Formula, Space group, Case, Method, Result
CoMnAs, P4/nmm, -, GGA-PBE, theoretical bandgap 0.0 eV
ordered PbS0.2Se0.8, I4/mmm, under biaxial strain of -1.5% in the (110) plane, GGA-PBE, strain-induced change in total energy 5.732 meV atom⁻¹; ⟨σ_∥⟩ (tension positive) -2.141 GPa
ordered Zn0.5Cd0.5Te, P-4m2, under biaxial strain of +3.6% in the (001) plane, PBEsol+D3(BJ)+U, atomic volume 30 Å³/atom
MoW2, Cmme, under biaxial strain of +3.6% in the (001) plane, DFT-LDA, atomic volume 16 Å³/atom
lead tellurite (PbTeO3), P21/m, uniaxially strained by -2% along [010], HSE06@PBE, theoretical bandgap 3.4 eV
CdBeSeTe, P3m1, -, MACE-MPA-0+D3(BJ) (machine-learned potential), atomic volume 25 Å³/atom
AlGaAsSb, P3m1, -, GGA-PBE, theoretical bandgap 0.1 eV
SnGe6Pb, P3m1, -, AM05, theoretical bandgap 0.0 eV
AlGaScN3, I4mm, "-3% biaxial strain in (001), no Poisson relaxation", GGA-PBE, directional harmonic mean hole mass ⟨1/m_h*⟩⁻¹ 0.264 m₀
BiSnCuAu, P3m1, under biaxial strain of +1% in the (11-20) plane, SevenNet-l3i5 (machine-learned potential), atomic volume 23 Å³/atom
ZnHgCdTe3, Imm2, under biaxial strain of +3% in the (001) plane, r²SCAN, directional harmonic mean hole mass ⟨1/m_h*⟩⁻¹ 0.153 m₀; strain-induced change in total energy 7.769 meV atom⁻¹; ⟨σ_∥⟩ (tension positive) 1.249 GPa
Sn2VMoS8, C2/m, -, GGA-PBEsol, ΔH_f -0.5 eV/atom
ordered Ge0.3Si0.7, R3m, -, Tersoff (force field), bulk modulus B_0 91 GPa
HfZrPb2O6, R3m, uniaxially strained by +0.8% along [0001], r²SCAN, electron effective mass 0.36 m₀
Ta2Li2P3Cl3, Amm2, -, GGA-PBE, ρ 5.114 g/cc; ⟨d_NN⟩ 2.533 angstrom; lattice parameter along the a axis 8.146 angstrom; b-axis lattice constant 3.270 angstrom; c-axis lattice parameter 14.02 angstrom; Li-site bond length averaged over the 4 nearest neighbours 2.538 angstrom
TiSiCSn, Pmm2, -, r²SCAN, "near-Fermi-level density of states (DOS, window half-width ≈ 0.2 eV) 0.410 states/eV per atom; average Fermi velocity 3.780 10⁵ m/s; spin polarization near the Fermi level -33.58 %; largest on-site spin moment 1.089 μB"